## ZnAl₂SnP₄ (space group I4̄2m, no. 121)
HSE06 results
electron effective mass: 0.48 m_e

## Pt3S2Se2Te2 (space group P3m1)
HSE06+D3(BJ) results
remark: doubtful: it relaxed to a cell whose proportions differ from the given one's by over 8%
formation energy: -0.45 eV/atom

## CuGa₃As₂Te₂ (space group P4̄m2, no. 115)
PET-OMat-S (machine-learned potential) results
formation energy: -0.30 eV/atom

## CuAl₃ (space group Pm3̄n, no. 223)
PBEsol results
remark: without LO-TO splitting
highest zone-center phonon: 519 cm-1

## Ti₅Pd (space group Cmmm, no. 65), uniaxial strain ∥ [100]: +2%
LDA results
computed band gap: 0.00 eV

## CdB₂GeO₆ (space group R3̄, no. 148)
AM05 results
volume: 9.8 Å³/atom

## BaHBrCl (space group Pm, no. 6), at 1 GPa
optB88-vdW results
volume: 26.7 Å³/atom

## CsCl-type cobalt aluminide, +2% biaxial strain parallel to (111)
HSE03 results
lowest optical phonon at the zone centre (negative if imaginary): 306.4 cm⁻¹

## Ag₂HgSiS₄ (space group I4̄2m, no. 121)
r2SCAN+D3(BJ)-ATM+SOC results
volume: 22.0 Å³/atom

## CsTlCu₂Br₃Cl (space group P1, no. 1)
PET-MAD-S 1.6+D3(BJ) (machine-learned potential) results
volume: 32.2 Å³/atom

## Mn₃Co₄Sn (space group I4/mmm, no. 139)
PBEsol results
density of states within about 0.2 eV of the Fermi level: 0.604 states/eV per atom
spin polarisation near the Fermi level: 98.07 %
largest spin moment on one atom: 3.164 μB

## Nb₃CO₂ (space group Amm2, no. 38)
r2SCAN results
lattice constant a: 2.981 Å
lattice constant b: 9.442 Å
lattice constant c: 5.061 Å
density: 7.524 g/cm³
mean distance to the nearest neighbour: 2.089 Å
mean distance from O to its 5 nearest neighbours: 2.208 Å

## CaBi2SnO6 (space group R3)
PBEsol results
electron effective mass: 1.11 m_e

## Nb₂RuCo (space group P4/mmm, no. 123)
MS-PBEl results
density of states within about 0.2 eV of the Fermi level: 1.196 states/eV per atom
mean Fermi velocity: 4.110 10⁵ m/s

## Ba₃Pd₃Zn₃AlSi₂ (space group Cm, no. 8)
MACE-MPA-0 (machine-learned potential) results
bulk modulus: 43 GPa

## Na3PS4 (space group Pmn21), on the lattice of Ag3PS4
PBEsol results
lowest optical phonon at the zone centre (negative if imaginary): 41.13 cm⁻¹